Calculated properties

We ran DFT (r2SCAN) on LiMoO₃ (space group R3c) and found that its net magnetic moment is 0.0 μB/atom.
We ran DFT (r2SCAN) on CaO (space group I4/m) and found that its net magnetic moment is 0.0 μB/atom.
When RbAg₂Se₂ (space group Cm) is calculated with DFT (r2SCAN), the net magnetic moment is 0.0 μB/atom.
When TlBO2 (space group Pnma) is calculated with r2SCAN+rVV10, the net magnetic moment is 0.0 μB/atom.